Ba replacing Sr (14-fold site) in PdSr₃ [Cmcm, no. 63] (1 in every 18 substituted) was studied in r²SCAN+SOC, where its DOS near EF (about ±0.4 eV) equals 0.696 states/eV per atom.